compound & space group & case & functional & remark & spin density integrated over the atom's Voronoi cell [electrons] \\
\hline
baddeleyite-type HfO$_{2}$ & - & Ag in an interstitial position (Ag$_\text{i}$), charge 0, spin 1/2, about C1 symmetry, nucleus: Hf with 7 O at 2.09 to 2.32 Å and 1 Ag at 2.57 Å, 2.57 Å from the atom with the most spin & PBEsol on HSE06 geometries & this charge is never the stable one & 0.120 \\
4H-SiC & P63mc & Be on Si's site next to interstitial F, 4H polytype, charge 0, spin 1/2, on the hexagonal site of Si, about Cs symmetry, nucleus: F with 1 C at 1.48 Å and 1 Be at 1.52 Å, part of the defect, 2.29 Å from the atom with the most spin & r²SCAN on HSE06 geometries & - & 0.032 \\
Si & - & Mn in an interstitial position neighboring a substitutional Au impurity (Mn$_\text{i}$–Au$_\text{Si}$), charge 0, spin 2, about Cs symmetry, nucleus: Si with 3 Si at 2.33 to 2.38 Å, 1 Au at 2.44 Å and 1 Mn at 2.77 Å, 2.77 Å from the atom with the most spin & PBEsol on HSE06 geometries & sensitive to the k-mesh & 0.080 \\